Computed values

Q: What does ωB97X-D3(BJ) give for gaseous TiCl3(O2CH)⁻ (doublet, anion of: trichloro(formato)titanium)?
A: The smallest angle between Ti–Cl and Ti–O bonds at the same Ti atom is 90 deg, the widest Cl–Ti–O angle is 151 deg and the angle subtended at Ti by two O atoms is 60 deg.